Calculated properties

## FePt4 [I4/m]
PBEsol+DMFT results
largest lasting moment of a d shell in the paramagnet: 2.816 μB
largest instantaneous moment of a d shell: 2.977 μB

## Ti₂Fe₃Pt₄ [C2/m]
PBEsol+DMFT results
largest lasting moment of a d shell in the paramagnet: 2.055 μB
largest instantaneous moment of a d shell: 2.468 μB

## Rh₂ZnGe(110) [P4/mmm], 4.2 Å thick film
PBEsol+DMFT results
largest lasting moment of a d shell in the paramagnet: 0.052 μB
largest instantaneous moment of a d shell: 1.130 μB
mass enhancement of the quasiparticles: 1.125

## WPd2Ag [P4/mmm]
PBEsol+DMFT results
largest lasting moment of a d shell in the paramagnet: 0.000 μB
largest instantaneous moment of a d shell: 0.756 μB
mass enhancement of the quasiparticles: 1.018

## IrCoGe2 [Fm-3m], (110) surface, 4.2 Å film
PBEsol+DMFT results
largest lasting moment of a d shell in the paramagnet: 0.737 μB
largest instantaneous moment of a d shell: 1.559 μB
mass enhancement of the quasiparticles: 1.760

## Mn₂Ga [Fmmm]
PBEsol+DMFT results
largest lasting moment of a d shell in the paramagnet: 3.498 μB
largest instantaneous moment of a d shell: 3.653 μB

## RuO2 [P42/mnm]
PBEsol+DMFT results
largest lasting moment of a d shell in the paramagnet: 0.668 μB
largest instantaneous moment of a d shell: 1.668 μB
mass enhancement of the quasiparticles: 1.686

## AgCuF₃(001) [Pnma], 8.3 Å thick film
PBEsol+DMFT results
largest lasting moment of a d shell in the paramagnet: 0.965 μB
largest instantaneous moment of a d shell: 0.984 μB

## Cu2MnGeSe4 [I-42m]
PBEsol+DMFT results
largest lasting moment of a d shell in the paramagnet: 4.376 μB
largest instantaneous moment of a d shell: 4.430 μB

## monoclinic FeAsO₄(001), 11.0 Å thick film
PBEsol+DMFT results
remark: not the ground state
largest lasting moment of a d shell in the paramagnet: 4.702 μB
largest instantaneous moment of a d shell: 4.730 μB

## Cr₃C₂ [R3̄c]
PBEsol+DMFT results
largest lasting moment of a d shell in the paramagnet: 0.365 μB
largest instantaneous moment of a d shell: 1.936 μB
mass enhancement of the quasiparticles: 1.370

## PbNbO₃ [Pm3̄m], substitutional indium impurity at the lead site (InPb), dopant: In, 25%
PBEsol+DMFT results
largest lasting moment of a d shell in the paramagnet: 0.152 μB
largest instantaneous moment of a d shell: 1.460 μB

## RbNiBr₃ [P6₃/mmc]
PBEsol+DMFT results
remark: not the ground state
largest lasting moment of a d shell in the paramagnet: 1.878 μB
largest instantaneous moment of a d shell: 1.911 μB

## ZrTiCSe [P6₃mc], neutral titanium antisite on the zirconium site (TiZr), simulation box of 32 atoms
PBEsol+DMFT results
largest lasting moment of a d shell in the paramagnet: 0.087 μB
largest instantaneous moment of a d shell: 1.560 μB

## SrCuTeO₆ [P312]
PBEsol+DMFT results
largest lasting moment of a d shell in the paramagnet: 0.287 μB
largest instantaneous moment of a d shell: 0.989 μB

## CaPd₇ [Fm3̄m]
PBEsol+DMFT results
largest lasting moment of a d shell in the paramagnet: 0.079 μB
largest instantaneous moment of a d shell: 0.689 μB